First-principles data

Compound; Symmetry; Case; Theory; Remark; Result
Mo(110) with half a monolayer of O adsorbed at three-fold hollows in a (2×1) pattern; -; "surface Mo atom (bonded to O and 10 Mo, and to S of the adsorbate; 1.1 Å below the adsorbate-free surface's top heavy atom) beside intact adsorbed PhSH, coverage 0.89 per nm²"; r2SCAN+rVV10; -; "Mo–O bond length 2.10 Å; minimum Mo–Mo bond length 2.60 Å; d_max(Mo–Mo) 3.24 Å; Mo–S bond length to the adsorbate 2.63 Å"
interstitial H in a stack with an a-Al₂O₃ dielectric and Mo(110) top and bottom electrodes; -; 1.3 Å from the electrode's outer plane at interface 1, 8.9×10¹³ per cm²; DFT (PBEsol); "one site in one model; only its sign was checked against measurements"; change in the barrier to electrons at the gate electrode (positive when the effective work function goes up) 0.00 eV
gas-phase DEA reaction RuF₃(OH) + e⁻ → RuF₂(OH) + F⁻; -; -; r2SCAN-D4//ωB97X-D3(BJ); "not checked against measurements; a ground state's spin is unsure"; 0 K thermochemical threshold energy 0.65 eV
surface reaction CCHCHCHCHO_ads → CCHCHCHCO_ads + H_ads on single-crystal Rh(211); -; -; optB88-vdW//rev-vdW-DF2; the same calculation in rev-vdW-DF2 missed its lab check; energy barrier for the surface reaction from the adsorbed initial state 0.64 eV
amorphous WO3 with 4.1 OH per nm² (a model of tungsten's native oxide); -; "MoO2Cl2 adsorbed on a full inhibitor layer of ethanol (bound by EtOH + OH* → C2H5O* + H2O; 3.4 per nm²), less one molecule per cell,, 1.46 nm² cell"; transition-state theory on ωB97M-V//r2SCAN+rVV10; "not checked against measurements; one patch of a glass that a learned potential made; with estimated vibrations"; "kB T² d ln k_des/dT for molecular desorption at 400 °C 0.76 eV; log10 of the rate constant for non-dissociative desorption in s⁻¹ at 250 °C 10.5; log10 of the rate constant for non-dissociative desorption in s⁻¹ at 400 °C 12.1; log10 of the rate constant for non-dissociative desorption in s⁻¹ at 550 °C 13.2"
the reaction Ta((CH3)3CNH)(NH3)* → Ta(NH3)* + (CH3)3CNH* on N-terminated ε-TaN(10-11); -; -; rev-vdW-DF2; -; "TS Ta···N distance (bond cleavage) 3.22 Å; magnitude of the TS imaginary frequency with the slab atoms held fixed 95 cm-1; Bader charge on the adsorbate in the transition state (net) 0.56 e; zero-point energy correction to the forward activation energy -0.03 eV"
gaseous WCl2; -; name: tungsten dichloride; binary-encounter-Bethe (BEB) theory on Hartree-Fock orbitals with an ωB97M-V threshold; "not checked against measurements; Hartree-Fock's electronic state may differ from DFT's; a ground state's spin is unsure"; "total EI cross section (70 eV) 11.3 Å²; total EI cross section (100 eV) 10.8 Å²; total EI cross section (200 eV) 8.41 Å²; total EI cross section (500 eV) 4.86 Å²; total EI cross section (1000 eV) 2.93 Å²"
Ru (0001), bare; -; "tricarbonyl(trimethylenemethane)ruthenium adsorbed on a full inhibitor layer of iodoethane (bound by EtI → C2H4* + I* + ½ H2; 2.5 per nm²), less one molecule per cell,, 1.57 nm² cell, gas at 10 Pa"; transition-state theory on rev-vdW-DF2//r2SCAN+rVV10; "not checked against measurements; the inhibitors move aside, over an unknown barrier; with estimated vibrations"; log10 θ_mol,eq (fractional, non-reactive) at 250 °C 0.0
monoclinic HfO2; P21/c; P on O's site, charge +2, spin 1/2, on the O site with 3 Hf at a mean 2.08 Å, about C1 symmetry, nucleus: Hf with 6 O at 2.03 to 2.27 Å and 1 P at 2.82 Å, 2.82 Å from the atom with the most spin; r2SCAN on HSE06 geometries; this charge is never the stable one; Voronoi spin population of the atom 0.080 electrons
O_i in a-In-Ga-O (In:Ga = 3:1); -; at a site where it rests at charge 0 as a peroxide ion, with O bonded to In at 2.20 Å, In at 2.24 Å, and O bonded to Ga at 1.89 Å, In at 2.14 Å, Fermi level at the conduction band minimum, against ½O2; HSE06 hybrid DFT; "a learned potential made the glass; not checked against measurements, and a related check on crystals missed; a single hole may be bound too weakly; one site in one model"; formation energy at charge -1 0.41 eV
α-Al₂O₃; No. 167; missing aluminum atom, net spin 2 μB at charge +1 and 3 μB at charge 0, in a metastable form at charge 0; HSE06 hybrid DFT; -; "(+/0) CTL above the VBM 1.18 eV; (+/0) CTL below the CBM 6.93 eV"
amorphous In-Ga-Zn oxide (In:Ga:Zn = 2:1:3); -; "O atom (neighbours Zn at 1.88 Å (which has 4 O), Zn at 1.93 Å (3 O), In at 2.13 Å (6 O); 2.49 Å from the defect) at interstitial H (charge 0; as H on metal; nearest metals Zn at 1.6 Å, Zn at 1.7 Å, Zn at 1.9 Å, Zn at 3.2 Å and Zn at 3.2 Å)"; LAK on r2SCAN geometries; "a learned potential made the glass; the structure isn't a minimum in HSE06; this form is never the stable one in HSE06"; "oxygen-17 isotropic hyperfine coupling (HFC) -29.2 MHz; smallest-magnitude ¹⁷O A-tensor principal component -13.9 MHz; ¹⁷O hyperfine coupling Ayy (intermediate-magnitude principal value) -14.2 MHz; ¹⁷O HFC tensor principal value of greatest magnitude -59.5 MHz"
gaseous ZrH; -; -; PBE0-D3(BJ); "spin-orbit coupling is treated only roughly; a ground state's spin is unsure"; "electric dipole moment 2.62 D; energy of the highest occupied molecular orbital -4.63 eV; theoretical ΔE_HOMO-LUMO 3.06 eV; ZPVE 9.5 kJ mol⁻¹; S°_298 215 J/(mol K); harmonic wavenumber of the strongest infrared band 1589 cm-1"
anti-aligned SnS₂-on-H-MoTe₂ bilayer in the AbA AcB registry; -; sites lettered from the bottom, anions in capitals, strained to a common lattice; optB86b-vdW; "not checked against measurements; rough, as the gap is nearly or fully closed"; potential step ΔV (upper minus lower vacuum) -201.9 mV
O diffusion along the Σ3 (111)[1-10] symmetric tilt grain boundary in fcc Cu; -; -; r2SCAN meta-GGA; this method missed its lab check; "diffusion barrier of interstitial O along [1-10] 0.65 eV; diffusion barrier of interstitial O along [11-2] 0.65 eV"
the aqueous conversion of [Ag(NH3)(H2O)3]⁺ (roughly tetrahedral, singlet) to [Ag(NH3)(H2O)2]⁺ (T-shaped, singlet); -; balanced by liquid water; LC-ωPBE-D3(BJ)/SMD//B3LYP-D4 with no outer waters; not checked against measurements; ΔG° at 25 °C -11.2 kJ mol⁻¹
MgO:Be (rock salt, 4 Be_Mg in 16 f.u.); -; one quasi-random cell, (001) film at +1% biaxial strain, space group P1; r2SCAN+rVV10; not checked against measurements; "proportion of the valence band edge derived from oxygen states 0.97; oxygen character of the conduction-band-edge states 0.51; magnesium character of the conduction-band-edge states 0.34; beryllium character of the conduction-band-edge states 0.15"
polar orthorhombic (Pca21) Hf0.5Zr0.5O2 with Sc on 6.25% of the cation sites and F on 3.12% of the anion sites; -; stress-free, one quasi-random Hf15Zr15Sc2O62F2 cell, uniform polarization reversal with the polar and spacer layers swapping roles; HSE06 on r2SCAN+rVV10 geometries; another path to the same state is lower; theoretical bandgap energy (at the transition state) 6.22 eV
otherwise bare Si(001)-(2×1); -; "reaction SiH2CH3* → SiH(CH3)* + H* (decomposition of an adsorbed fragment; the group's H moves to a surface Si atom that is bonded to its site, and its Si atom bonds to a surface Si atom that is bonded to its site) at neighbouring atoms of two dimers in one row (Si-SiH2CH3 and Si-H), 2.36 nm² cell"; HSE06-D3(BJ)//r2SCAN+rVV10; "not checked against measurements; a bare dimer is flat rather than buckled in some state; a structure isn't fully relaxed; its electronic state is in doubt"; reaction energy for forming the product at the most favourable site found -0.80 eV
dissociative ionization of gas-phase IrH₂Cl by electron impact to give IrH₂⁺ + Cl + 2e⁻; -; -; B2GP-PLYP-D3(BJ)//ωB97X-D3(BJ); not checked against measurements; 0 K thermochemical threshold energy 12.21 eV
gas-phase ion-pair formation e⁻ + AsH(NHMe)2 → As(NHMe)2⁺ + H⁻ + e⁻; -; -; PBE0-D3(BJ)//ωB97X-D3(BJ); not checked against measurements; 0 K thermochemical threshold energy 8.14 eV
molecular O₂ interstitial defect in a-InGaZnO₄ cooled at a rate of 3 K ps⁻¹; -; at a site beside a void where it rests at charge 0 as a triplet O2 molecule, with O bonded to no metal, and O bonded to no metal; HISS; "a learned potential made the glass; not checked against measurements, and a related check on crystals missed; one site in one model; includes a lasting rearrangement of the glass"; effective correlation energy U 0.29 eV
free-standing brookite TiO₂(001) slab with 10 cation layers; -; indexed on a 9.2 × 5.4 × 5.1 Å cell, bare; r2SCAN+rVV10; not checked against measurements; "ECN of cation layer 1 from each surface, averaged over the two sides 4.2; ECN of cation layer 2 from each surface, averaged over the two sides 5.1; ECN of cation layer 3 from each surface, averaged over the two sides 5.7; ECN of cation layer 4 from each surface, averaged over the two sides 5.8; ECN of cation layer 5 from each surface, averaged over the two sides 5.8"
pre-reactive complex in the gas-phase reaction of Si(OCH₃)₃(CH₂CH₂CH₃) with Si(O)(OSiH₃)₃ to give Si(OCH₂)(OCH₃)₂(CH₂CH₂CH₃) and Si(OH)(OSiH₃)₃; -; "doublet; second reactant: a molecular model of a non-bridging oxygen, which is an Si-O radical; surface modeled: silica"; PW6B95-D3(BJ)//ωB97X-D3(BJ); not checked against measurements; H(298 K) − ΣH(free reactants, 298 K) -53.3 kJ mol⁻¹